First-principles data

mBJ gives Ca3GeSe4 (space group R3m) a calculated mBJ band gap indirectness (E_dir − Eg) of 0.00 eV.
mBJ predicts that rhombohedral GaGe2Te (space group R3m) has a calculated mBJ band gap indirectness (E_dir − Eg) of 0.00 eV.
mBJ predicts that LiClF2 (space group C2) has a calculated mBJ band gap indirectness (E_dir − Eg) of 0.05 eV.
mBJ gives trigonal SrMgCdP2 (space group P3m1) a calculated mBJ band gap indirectness (E_dir − Eg) of 0.09 eV.
mBJ gives SrHgSiS4 (space group Ama2) a calculated mBJ band gap indirectness (E_dir − Eg) of 0.40 eV.